DFT results

hydrogen interstitial defect in amorphous In-Ga-Sn oxide of metal composition In:Ga:Sn = 4:1:1, independent structural model 6 with 155 atoms by HSE06 (relaxed in HSE06) + transition-state theory with r²SCAN prefactors (remark: a learned potential made the glass; the activation energy is too high, to judge by measurements on In-Ga-Zn oxides) => log10 of the defect's diffusivity in cm²/s (charge +1, at 100 °C) -21.5, log10 of the defect's diffusivity in cm²/s (charge +1, at 200 °C) -17.1, log10 of the defect's diffusivity in cm²/s (charge +1, at 300 °C) -14.3, log10 of the defect's diffusivity in cm²/s (charge +1, at 400 °C) -12.3
hydrogen interstitial defect in amorphous In-Al-Zn oxide of metal composition In:Al:Zn = 3:1:2, independent structural model 4 with 154 atoms by HSE06 + transition-state theory with r²SCAN prefactors (remark: a learned potential made the glass; the activation energy is too high, to judge by measurements on In-Ga-Zn oxides) => log10 of the defect's diffusivity in cm²/s (charge +1, at 100 °C) -20.7, log10 of the defect's diffusivity in cm²/s (charge +1, at 200 °C) -16.7, log10 of the defect's diffusivity in cm²/s (charge +1, at 300 °C) -14.1, log10 of the defect's diffusivity in cm²/s (charge +1, at 400 °C) -12.3
hydrogen interstitial defect in amorphous In-Ga-Zn oxide of metal composition In:Ga:Zn = 2:1:1, sample mean by HISS + transition-state theory with r²SCAN prefactors (remark: a learned potential made the glass; the activation energy is too high, to judge by measurements) => log10 of the defect's diffusivity in cm²/s (charge +1, at 100 °C) -19.4, log10 of the defect's diffusivity in cm²/s (charge +1, at 200 °C) -15.5
missing oxygen atom in amorphous In-Ga oxide with an In-to-Ga atomic ratio of 1:1, independent structural model 1 with 180 atoms by HSE06 (relaxed in HSE06) + transition-state theory with r²SCAN prefactors (remark: a learned potential made the glass; not checked against measurements) => log10 of the defect's diffusivity in cm²/s (at 100 °C, Fermi level at the conduction band minimum, with trapping at charge 0) -21.0, log10 of the defect's diffusivity in cm²/s (at 200 °C, Fermi level at the conduction band minimum, with trapping at charge 0) -16.9